Calculated properties

[DFT-PBEsol] Pb3BaS4O12 [Pm]: mean distance from Pb to its 9 nearest neighbours = 2.763 Å, mean distance from Ba to its 9 nearest neighbours = 2.811 Å